Calculated properties

Q: What does r²SCAN give for TiVSi2 (space group Immm)?
A: The electronic density of states near the Fermi level (within about 0.2 eV) is 0.550 states/eV per atom and the Fermi velocity averaged over the Fermi surface is 4.628 10⁵ m/s.

Q: What does GGA-PBEsol give for a two-dimensional structure of Sn3Se3S2O?
A: The theoretical bandgap energy is 1.1 eV.

Task: estimate the MACE-MPA-0 (machine-learned potential) result for a neutral O vacancy (site 1 of 3) in Mg2Zn3O5 (space group Imm2) (30-atom cell, from the pure elements).
Answer: defect formation enthalpy ΔH_f 5.3 eV

Q: What does GGA-PBE give for a (100) slab of Pb5S4Se (space group Immm) (4.3 Å thick)?
A: The ionization potential is 4.8 eV.

Q: What does r²SCAN give for substitutional germanium on the phosphorus site in Ba3BPO3 (space group P63/mmc) (1/6 substitution)?
A: The length of lattice vector a is 5.536 angstrom, the length of lattice vector c is 13.57 angstrom, the mean dopant-site bond length (CN = 8) is 3.493 angstrom and the lattice volume change on a per-atom basis is 0.469 %.

Q: What does LDA give for a two-dimensional structure of 2H-molybdenum ditelluride (space group P63/mmc) (N = 2 layers)?
A: The CBM effective mass is 0.55 m_0.

Q: What does LDA give for the (100) surface of InGaPAs (space group Pmn21) (6.2 Å film)?
A: The E_vac − E_CBM is 4.8 eV.

Task: estimate the GGA-PBEsol result for a neutral O interstitial in RuCo5Al6 (space group P4/mmm) (24-atom cell).
Answer: electronic density of states near the Fermi level (within about 0.4 eV) 0.485 states/eV per atom

Q: What does PET-OMat-S (machine-learned potential) give for Ge5C3 (space group P-43m)?
A: The longitudinal wave velocity of the polycrystalline aggregate is 6.577 km/s, the speed of sound (shear waves, polycrystal) is 3.973 km/s and the Debye temperature (elastic) is 533.6 K.

Q: What does PBE+D3(BJ) give for a two-dimensional structure of beryllium chloride (space group P-3m1) (N = 2 layers)?
A: The average nearest-neighbor distance is 2.250 angstrom and the thickness t measured between outermost atomic centres is 8.285 angstrom.

Q: What does HSE06 give for a (100) slab of silicon carbide (space group C2/m) (10.0 Å thick)?
A: The theoretical lowest direct bandgap is 2.024 eV.
When bulk SiC (cubic, F-43m) is measured, the smallest direct gap is 6.0 eV (300 K).

Task: estimate the PBEsol0 result for a (0001) slab of A-type lanthana (18.6 Å thick).
Answer: E_vac − E_CBM 0.8 eV
As measured, La2O3 (P-3m1) has an electron affinity of 1.9 eV.

Task: estimate the PET-OMat-S (machine-learned potential) result for a (010) slab of ZrTi3N4 (space group C2/m) (4.6 Å thick).
Answer: E_surf 2.6 J/m^2

Q: What does GGA-PBEsol give for a (11-20) slab of titanium aluminide (space group P-6m2) (5.7 Å thick)?
A: The average nearest-neighbor distance is 2.685 angstrom, the separation of the film's two opposite outermost atomic planes is 4.139 angstrom and the minimum distance between any two atoms is 2.648 angstrom.

Q: What does GGA-PBE give for a two-dimensional structure of Mo2WS3Te3 (remark: doubtful)?
A: The ionization potential is 5.8 eV.

Task: estimate the GGA-PBEsol result for a (010) slab of Pt3Au2Ag (space group Amm2) (8.3 Å thick) (remark: doubtful).
Answer: electronic density of states near the Fermi level (within about 0.2 eV) 0.689 states/eV per atom